When Cr on Si's site in Ni2Si (Pnma) is calculated with PBEsol on r2SCAN geometries (remark: not checked against measurements), the solution energy (against bulk Cr and bulk Si) is 2.45 eV.
We ran ωB97M-V//r2SCAN+rVV10 on the reaction Ge(HCOO)4* + 4 H* (on O) → Ge vacancy holding 4 H + Ge(HCOO)4(g) at a top Ge atom (originally bonded to 5 O) on adsorbate-free rutile-type GeO2(110) (1.43 nm² cell) (remark: not checked against measurements; a state may be metastable; sensitive to the slab's thickness) and found that its desorption energy of the etch product is 2.83 eV.
We ran optB88-vdW//rev-vdW-DF2 on (CH3)3CNH2* dissociation to CH3C(CH2)(CH3)NH2* + H* on Cl/Mo(110) with 8.0 Cl atoms/nm² (1.12 nm² cell) (remark: the same calculation in rev-vdW-DF2 missed its lab check on clean surfaces' barriers; the layer rearranges into a higher form than its reference, and a lower one may exist; the barrier may be too high, as the path starts above the reactants' lowest state) and found that its activation barrier from the adsorbed reactant is 1.50 eV.
When the Ga–Li complex (Ga_Al–Li_Al) in 2H-aluminum nitride (charge -1, spin 1/2, about Cs symmetry, nucleus: N with 3 Al at 1.82 to 1.85 Å and 1 Li at 1.95 Å, 3.31 Å from the atom with the most spin, mean of 2 alike) is calculated with DD-PBE0 on HSE06 geometries (remark: the sign means little, as η is near 1), the quadrupole coupling eQVzz/h of ¹⁴N is -0.57 MHz.
When a polar o-phase (Pca21) ZrO2 (101) film with 12 layers of metal ions and vacuum on both sides (polar axis c, 1×2 cell, with 1 × (O²⁻ added on the positive face and O²⁻ taken off on the negative face) per 74 Å² cell) is calculated with PBEsol on r2SCAN+rVV10 geometries (remark: not checked against measurements; rough, as the bare film leaves this phase), the energy change from the bare film (per pair of charges put on the faces, negative if favorable) is 0.680 eV.
We ran DFT-r2SCAN on indium oxide (Ia-3) (bixbyite-type structure, in shear on (011) along [11-1], other stresses relaxed) and found that its distance between the In-O neighbours that the load stretches most (at 17.5% shear strain) is 2.440 Å, its distance between the In-O neighbours that the load stretches most (at 21% shear strain) is 2.565 Å, its distance between the In-O neighbours that the load stretches most (at 24.5% shear strain) is 2.789 Å and its distance between the In-O neighbours that the load stretches most (at 28% shear strain) is 3.048 Å.
We ran RPBE//rev-vdW-DF2 on the reaction Ti(CH3CH(CH3)O)4* → Ti(CH3CH(CH3)O)3* + CH3CH(CH3)O* on Si-terminated C54-TiSi2(111) precovered with 7.7 CH3 per nm² (1.82 nm² cell) (remark: the surface itself rearranges; the layer rearranges into a higher form than its reference, and a lower one may exist; a lower path, on which other bonds change too, may exist) and found that its energy of the transition state relative to the gas-phase reactant is 5.55 eV.
We ran DFT-HSE06 on Sc on Hf's site next to interstitial H in monoclinic HfO2 (P21/c) (charge -1, spin 1/2, about C1 symmetry, nucleus: Hf with 7 O at 2.04 to 2.24 Å, 3.38 Å from the atom with the most spin) (remark: hardly checked against measurements for such a metal; this charge is never the stable one; the orbital term is left out, and may be large; the isotropic part lacks core polarization) and found that its isotropic ¹⁷⁷Hf hyperfine coupling a is 23.8 MHz and its axial ¹⁷⁷Hf hyperfine coupling b (A∥ = a + 2b) is -0.95 MHz.
We ran RPBE//rev-vdW-DF2 on Al(N(CH3)2)2* + Ti(CH3)Cl3* → Al(N(CH3)2)2Cl* + Ti(CH3)Cl2* on the Al-terminated Al3Ti(110) surface and found that its activation barrier from the separately adsorbed reactants is 0.82 eV.
When the Zr–Zr complex (Zr_Al–Zr_Al) in sapphire (alumina) (charge -1, spin 1/2, about Ci symmetry, nucleus: Zr with 6 O at 2.07 to 2.23 Å, part of the defect and with the most spin, mean of 2 alike) is calculated with DD-PBE0 on HSE06 geometries (remark: not checked against measurements; the sign means little, as η is near 1), the quadrupole coupling eQVzz/h of ⁹¹Zr is 26.3 MHz.
We ran r2SCAN molecular dynamics on the recoil ejection of O from the surface of Pt(111), with a quarter layer of O in fcc hollows (2×2) (kick along the outward normal to the O atom, which has 3 O-Pt bonds to the surface and is outermost, 1.07 nm² cell at 0 K, one trajectory after a recoil of 4.428 eV) and found that its rise of the O (at 7.76 fs) is 0.53 Å, its rise of the O (at 18.26 fs) is 1.05 Å, its rise of the O (at 34.55 fs) is 1.56 Å and its rise of the O (at 55.55 fs) is 2.02 Å.
We ran HSE06 on r2SCAN geometries on an O atom (bonded to 1 In and 3 Zn at 1.89 to 2.29 Å) in amorphous mixed oxide of indium, gallium and zinc in the atomic proportions 5:1:6 (defect-free, quenched sample 5) (remark: such values missed their lab check; a learned potential made the glass) and found that its quadrupole coupling C_Q of ¹⁷O is 2.57 MHz.
When a Co-for-La substitution in hexagonal lanthanum oxide (charge +2, spin 3, about Cs symmetry, nucleus: La with 7 O at 2.32 to 2.77 Å, 3.38 Å from the atom with the most spin, mean of 2 alike) is calculated with DFT-HSE06 (remark: hardly checked against measurements for such a metal; a lower, rearranged state exists; the isotropic part lacks core polarization), the principal ¹³⁹La hyperfine value (smallest in size) is 3.58 MHz, the principal ¹³⁹La hyperfine value (middle in size) is 3.88 MHz and the principal ¹³⁹La hyperfine value (largest in size) is 8.49 MHz.
We ran PBE0-D3(BJ)/SMD//B3LYP-D4 on the aqueous cleavage of the Si-N bond of Si(OPO(OH)2)(OH)2-NHSiH3 (a cluster model of nitride in phosphoric acid) by H3PO4 with H3O⁺ (3 further explicit waters, etchant at 1 mol/L, its parts already together, an alternative to the lowest path found, associative path) (remark: this method missed its lab check; ωB97M-V's Si-N barriers are far below those from measured etch rates) and found that its Gibbs energy barrier at 25 °C (largest rise from the reactants or any minimum reached first) is 31.0 kJ/mol.
We ran B3LYP-D4/C-PCM on the intermediate in the aqueous oxidation of the Si-H bond of Si-H at a corner of a ten-atom cage cut from silicon and capped with H, as on a (111) face (a cluster model of silicon) by ClO⁻ (3 further explicit waters, etchant at 1 mol/L, multistep oxidation; at this point: adduct) and found that its Si-H distance (bond to the leaving group) is 1.498 Å, its Si-O distance (new bond) is 1.916 Å and its angle between the new bond and the bond to the leaving group is 90 degrees.
When the reaction Si-C + HBr → Si-Br + H-C of one molecule with one Si-C bond in amorphous SiOCN with 11% H (modelled as Si40O40N18C10H14) (at one 1.86 Å bond picked as typical, with the attacked Si bonded to 2 O, 1 N and 1 C, and the leaving C to 2 H and 2 Si at angles of 109°, 110° and 112° to the bond) is calculated with rev-vdW-DF2 on r2SCAN+rVV10 geometries (remark: barely checked against measurements; the glass is a bond-switching model; probably about 0.2 eV too low, to judge by coupled cluster on molecules; the highest of 2 saddles; a higher saddle may lie on the way), the transition-state energy (relative to the free gas and the empty glass) is 1.53 eV and the activation barrier (from the molecule's lowest state beside the bond) is 2.13 eV.
When gaseous RuCl2 (name: ruthenium dichloride) is calculated with binary-encounter-Bethe (BEB) theory on Hartree-Fock orbitals with an ωB97M-V threshold (remark: not checked against measurements), the electron-impact ionization rate coefficient (Maxwellian electrons, kT = 2 eV) is 1.9e-16 m³/s and the electron-impact ionization rate coefficient (Maxwellian electrons, kT = 3 eV) is 1.9e-15 m³/s.
We ran DFT-HSE06 on the C–O complex (C_Si–O_C) in 3C-silicon carbide (3C polytype, charge +1, spin 1/2, about C3v symmetry, nucleus: O with 3 Si at 1.84 Å, part of the defect, 2.77 Å from the atom with the most spin) and found that its principal ¹⁷O hyperfine value (smallest in size) is -43.5 MHz, its principal ¹⁷O hyperfine value (middle in size) is -43.5 MHz, its principal ¹⁷O hyperfine value (largest in size) is -46.1 MHz and its core-polarization part of the isotropic ¹⁷O hyperfine coupling is -0.44 MHz.
We ran DFT-HSE06 on a Li-for-Al substitution in ordered AlSb0.5As0.5 (P-4m2) (an ordered alloy) and found that its distance from the Li atom to its nearest neighbour, As (charge 0) is 2.42 Å, its displacement of the Li atom from the lattice site (charge 0) is 0.50 Å, its distance from the Li atom to its nearest neighbour, As (charge -1) is 2.45 Å, its displacement of the Li atom from the lattice site (charge -1) is 0.26 Å, its distance from the Li atom to its nearest neighbour, As (charge -2) is 2.48 Å and its displacement of the Li atom from the lattice site (charge -2) is 0.13 Å.
We ran one-shot HSE06 on r2SCAN+rVV10 orbitals and geometries on an M-phase (P21/c) ZrO2 (001) film with 6 layers of metal ions and vacuum on both sides (2×1 cell, bare, doped with 1 Al for Zr and 1 F for O per 54 Å² cell, dopants in the outermost cation layer) (remark: the same calculation in r2SCAN+rVV10 missed its lab check) and found that its segregation energy from the film's middle (negative if favorable) is -1.683 eV per Al.
When the gas-phase protolysis RuF5 + H2O2 → Ru(OOH)F4 + HF is calculated with transition-state theory with Eckart tunneling on ωB97M-V//ωB97X-D3(BJ) (ωB97X-V for some structures) (remark: this method missed its lab check on rates; overstated, as the saddle lies below the reactants), the log10 of the reaction probability per collision (100 °C, high-pressure limit) is -0.1, the log10 of the reaction probability per collision (200 °C, high-pressure limit) is -0.5, the log10 of the reaction probability per collision (300 °C, high-pressure limit) is -1.0 and the log10 of the reaction probability per collision (400 °C, high-pressure limit) is -1.4.
We ran r2SCAN-D4//ωB97X-D3(BJ) on the gas-phase protolysis Pt(CH3O)Cl(CO)2 + CH3OH → Pt(CH3O)2(CO)2 + HCl (remark: the same calculation in ωB97M-V missed its lab check on activation energies; a lower saddle may exist) and found that its transition-state enthalpy at 298 K (relative to the separated reactants, singlet path, step 1 of 2) is 41.7 kJ/mol.
When an intermediate of the gas-phase ligand exchange Ru(acac)2(CO)2 + BH3 → RuH(acac)(CO)2 + BH2OC(CH3)(CHC(CH3)(O)) (singlet, with both the old and the new bonds; acac: acetylacetonate) is calculated with ωB97X-D3(BJ), the B-O distance (bond that the reaction forms) is 1.48 Å and the B-O Mayer bond order (bond that the reaction forms) is 0.86.
When the band of the antisymmetric N-C stretch of CH2 bonded to C and N (mixed with the skeletal bend at CH2 bonded to two C; one mode per cell) at the reacting site after the step O-H* + SiMe3(NC4H8) → O-SiMe2(NC4H8)* + CH4 on α-cristobalite SiO2(101) with 4.9 single silanols per nm² (1.6 nm² cell) is calculated with DFT-PBEsol (remark: the product may have lower forms), the mean length of the stretching bonds is 1.480 Å.
We ran PBE0-D3(BJ)/SMD//B3LYP-D4 with no outer waters on the reaction of [Hf(OH)6]²⁻ with C7H6O3 in water to give [Hf(C7H4O3)(OH)4]²⁻ plus 2 H2O (ligand, in any protonation state: salicylate) (remark: not checked against measurements, and ωB97M-V/SMD's mean absolute error on binding constants is 9.3 log units) and found that its log10 of the equilibrium constant at 25 °C is 15.8.
We ran HSE06 on r2SCAN+rVV10 geometries on α-In2Se3-type monolayer In2SeTe2 (Se-In-Te-In-Te, bottom to top) (relaxed from a polar start, fourfold metal below and sixfold above) (remark: not checked against measurements; another form is lower than the polar one) and found that its out-of-plane 2D polarization (positive upward) is -7.5 pC/m and its electrostatic potential step (vacuum above minus below) is -0.847 V.
We ran RPBE on r2SCAN geometries on Co migration by the vacancy mechanism in Mo3Al (Pm-3n) (on Mo's site, paired with a vacancy of Mo) and found that its magnetic moment of Co (in the lowest state) is 0 μB.
We ran DFT-HSE06 on interstitial O near the interface of Al2SiO5 on GaN(0001) (1.3 Å into the amorphous Al2SiO5 from interface 2, the N face, (000-1), of GaN against Al2SiO5, bonded to 2 Al + 1 Si at charge +2, bonded to 3 Al at charge -2) (remark: one site in one model; a metastable level; includes a wider rearrangement of the stack; its depth differs with its charge; this method missed its lab check) and found that its transition level above valence band of GaN (-1/-2) is 0.69 eV, its transition level below conduction band of GaN (-1/-2) is 2.52 eV, its transition level above valence band of amorphous Al2SiO5 (-1/-2) is 1.62 eV and its transition level below conduction band of amorphous Al2SiO5 (-1/-2) is 4.10 eV.
We ran DFT (LDA) on Nd/Al co-doped BaTiO3 perovskite (6 Nd replacing Ba and 6 Al replacing Ti per 8 f.u.) (one quasi-random cell, stress-free, space group Ama2, pseudocubic axes a ≤ b ≤ c) (remark: the same calculation in PBEsol on the r2SCAN+rVV10 structure missed its lab check) and found that its optical permittivity along a is 5.01, its optical permittivity along b is 5.02 and its optical permittivity along c is 5.02.
When CH4/diamond(111) with 1 ML of H atop the surface C atoms (coverage 1.14 per nm², intact) is calculated with HSE06-D3//r2SCAN+rVV10 (remark: not checked against measurements), the adsorption energy (negative if bound) is -0.13 eV.
When an individual Co adatom at the Pd(111) B-step with triangular microfacets is calculated with DFT-PBEsol (remark: the same calculation in r2SCAN+rVV10 missed its lab check on metal adatoms; the program warned about an electronic state; one such structure, met by chance), the adsorption energy from the free atom, once it has entered or rearranged the surface is -5.140 eV.
When a Ga atom (bonded to 3 O and 1 H; to 4 O without the defect; 1.69 Å from the defect) at an O vacancy holding two H (charge +2; as one H on metal and a hydroxyl; the missing O was bonded to 2 Ga; nearest metals Ga at 1.8 Å, Ga at 2.0 Å, Ga at 2.7 Å, In at 3.3 Å and In at 3.5 Å) in amorphous In-Ga oxide (In:Ga = 1:2) is calculated with DFT-r2SCAN (remark: such values missed their lab check; a learned potential made the glass), the quadrupole coupling C_Q of ⁷¹Ga is -25.9 MHz and the field-gradient asymmetry η is 0.39.